Computed values

4H-SiC, Mg_Si–Mg_Si, most stable geometry for each charge state | hybrid DFT (HSE06) (remark: the spin is unsure; not checked against measurements) | lowest principal value of the elastic dipole (positive if it expands the crystal) (charge +1, Fermi level at the valence band top) 19.4 eV | middle principal value of the elastic dipole (positive if it expands the crystal) (charge +1, Fermi level at the valence band top) 22.5 eV | highest principal value of the elastic dipole (positive if it expands the crystal) (charge +1, Fermi level at the valence band top) 24.0 eV